compound  case  theory  remark  molecular adsorption energy (negative if bound) [eV]
amorphous HfO2 with 6.7 F per nm²  bis(cyclopentadienyl)ruthenium adsorbed, 1.19 nm² cell  rev-vdW-DF2//r²SCAN+rVV10  not checked against measurements; one patch of a glass that a learned potential made; the slab has a lower form  -0.86
amorphous MoO3 with 4.1 OH/nm² (model of the native oxide on Mo)  H2 adsorbed on a full inhibitor layer of bis(dimethylamino)dimethylsilane (bound by SiMe2(NMe2)2 + H* → SiC4H12N* + C2H7N; 2.0 per nm²), in-plane cell area 1.46 nm²  HSE06-D3(BJ)//r²SCAN+rVV10  r2SCAN+rVV10 missed its lab check on layers' densities and losses; one patch of a glass that a learned potential made  -0.15
TiN(111), with a full layer of O in the places of the next N, and H on one O in three, carrying the product of O-H* + CoCp2 → O-Co(C5H5)* + CpH  H2 adsorbed, in-plane cell area 0.93 nm²  RPBE//r²SCAN+rVV10  not checked against measurements; the precursor's own reaction is doubtful  -0.01
amorphous Al2O3 surface bearing 7.2 OH groups per nm²  MoCl5 adsorbed on a full inhibitor layer of CF3COOH (bound by CF3COOH + OH* → C2O2F3* + H2O; 3.6 per nm²), less one molecule per cell,, in-plane cell area 1.11 nm²  r²SCAN+rVV10  not checked against measurements; one patch of a glass that a learned potential made; the slab has a lower form  -1.27